First-principles data

TiN(111) slab with NH groups filling all the positions that would continue the N sublattice, reaction N-H* + Ru(EtCp)2 → N-Ru(EtCp)* + EtCpH (Ru(EtCp)2 = bis(ethylcyclopentadienyl)ruthenium), 0.93 nm² cell
functional: rev-vdW-DF2//r²SCAN+rVV10
remark: r2SCAN+rVV10 missed its lab check on barriers; a structure isn't fully relaxed; crowded by its periodic images; the path was followed in a higher electronic state
activation barrier relative to the adsorbed state: 3.13 eV
energy of the transition state with respect to the separated reactants: 2.25 eV

HfO2/SiO2 stack on Si(110), Si dangling bond (backed by three Si, a centre of the Pb family) near the interface, 0.8 Å into the Si from interface 1, the upper (110) face of Si against SiO2
functional: HSE06
remark: one site in one model; this method failed its lab check
Et − Ev (+1/0), Si: 0.17 eV
Ec − E(+1/0), Si: 0.95 eV
(+1/0) charge transition level above the a-SiO2 VBM: 3.71 eV
EC − Et (+1/0, a-SiO2): 3.76 eV
(+1/0) charge transition level above the a-HfO2 VBM: 3.03 eV
EC − Et (+1/0, a-HfO2): 2.52 eV